{"formula": "α-cristobalite SiO₂(101) surface with 4.9 single silanol groups per nm²", "case": "band of the O-H stretch of weakly hydrogen-bonded OH bonded to Si (the higher in wavenumber of 2 such; 2 modes per cell) at the reacting site before the step O-H* + SiH3(NiPr2) → O-SiH3* + HNiPr2, 1.6 nm² surface cell", "xc": "r2SCAN+rVV10", "remark": "not checked against measurements", "infrared intensity (per cell, field normal to the surface) [km/mol]": 8.9}
{"formula": "β-Si3N4(0001) with 6.0 NH2 and 6.0 NH per nm²", "case": "band of the wag of NH2 bonded to Hf and Si (one mode per cell) at the reacting site after the step N-Hf(NH2)(NMe2)2* + NH3 → N-Hf(NH2)2(NMe2)* + HNMe2 (earlier: Hf(NMe2)4 binds at N-H and loses NMe2 as HNMe2, then NH3 replaces the grafted group's NMe2 with NH2, releasing HNMe2), 1.5 nm² cell", "xc": "rev-vdW-DF2", "remark": "not checked against measurements; the product may have lower forms", "infrared intensity (per cell, field normal to the surface) [km/mol]": 26}